Computed values

La₄Ga₃Sn (No. 25), neutral La-site vacancy (VLa) (next to 5 Ga and 2 Sn), periodic cell with 32 atoms | HSE06 | electronic DOS in a window of about ±0.4 eV centered on the Fermi energy: 0.677 states/eV per atom
Pd₂Si (No. 189), Al on the Pd site (AlPd) (11-fold site), 8.33% Al doping | TPSS | electronic DOS in a window of about ±0.4 eV centered on the Fermi energy: 0.221 states/eV per atom
Hf₅Ir₃ (No. 193), Ti on the Hf site (TiHf) (8-fold site), substitution level 1/20 | HSE06 | electronic DOS in a window of about ±0.4 eV centered on the Fermi energy: 0.705 states/eV per atom
MgY2Ag (Fm-3m), Pt substituting for Ag, 1 in 8 | r2SCAN | electronic DOS in a window of about ±0.4 eV centered on the Fermi energy: 0.820 states/eV per atom